Calculated properties

r²SCAN run on tetragonal niobium trialuminide (NbAl3) in I4/mmm, D022 structure, in tension along [111], other stresses relaxed finished: bond distance r_Nb–Al (bond with the largest elongation, ε_tensile = 0%) = 2.875 Å, bond distance r_Nb–Al (bond with the largest elongation, ε_tensile = 1%) = 2.897 Å, bond distance r_Nb–Al (bond with the largest elongation, ε_tensile = 2.5%) = 2.931 Å, bond distance r_Nb–Al (bond with the largest elongation, ε_tensile = 5%) = 2.989 Å, bond distance r_Nb–Al (bond with the largest elongation, ε_tensile = 7.5%) = 3.047 Å, bond distance r_Nb–Al (bond with the largest elongation, ε_tensile = 10%) = 3.105 Å